Simulation summary

## Al₄CoPtRu₂ (space group P4/mmm)
PBEsol+DMFT results
largest lasting moment of a d shell in the paramagnet: 0.303 μB
largest instantaneous moment of a d shell: 1.393 μB

## VNb₃TaN₅ (space group Amm2), neutral Nb vacancy (site 3 of 3), cell size N_atoms = 50
DFT (r2SCAN) results
density of states within about 0.4 eV of the Fermi level: 0.190 states/eV per atom